- tetragonal GeLa2Ru2Si (P4mm, no. 99): HSE06 calculated bandgap energy 0.0 eV
- SiC (Imm2): r2SCAN calculated bandgap energy 0.8 eV; vs measured: SiC (phase not stated): band gap = 3.1 eV (polytype with 50% hexagonality)